| compound | case | method | remark | computed mean energy of the Sn s level in the gap (above the valence band edge) [eV] | computed bottom of the Sn s level in the gap (above the valence band edge) [eV] | computed top of the Sn s level in the gap (above the valence band edge) [eV] | filling of the Sn s level in the gap [%] | share on Sn of the Sn s level in the gap [%] |
|---|---|---|---|---|---|---|---|---|
| R3m-phase InGaZnO4 doped on the Zn site at Sn/(Sn + Zn) = 25 at.% (3.1×10²¹ Sn atoms/cm³) | crystal with separate Ga and Zn layers, neutral dopants in a periodic supercell, undoped r2SCAN lattice parameters, without SOC | HSE06 on r2SCAN geometries | not checked against measurements; the valence band edge is ill-defined | 3.06 | 2.87 | 3.30 | 100 | 32 |